DFT results

PBEsol+DMFT predicts that monoclinic FeCoGa$_2$ (#12) has a calculated band gap of 0.00 eV.